First-principles data

SiO2/Si(001) interface (model 3), Si dangling bond (backed by three Si, a centre of the Pb family) near the interface, 0.9 Å into the Si from interface 1, total charge 0, reaction: Si-H + HF → Si-F + H2 | DFT (r2SCAN) (remark: one path at one site in one model; the products have a lower arrangement; not checked against measurements) | product-state energy referenced to the isolated neutral passivated defect and gaseous HF: -0.75 eV